According to DFT-r2SCAN, the (110) Cu₂SrO₄ surface [I4₁/a] (outermost layer half a plane of Cu, subsurface O) has a filled surface-state position with respect to the VB maximum of 0.69 eV and a mean in-plane tensile surface stress of 0.8 N/m.